Calculated properties

When Al1 N2 Nb3 (space group P63/mmc, no. 194) is calculated with HSEsol, the bulk elastic modulus is 238 GPa. We ran TPSS on Ag2 Ba1 Nb2 O7 (space group I4/mmm, no. 139) and found that its reciprocal of the direction-averaged inverse hole effective mass is 1.550 m_0.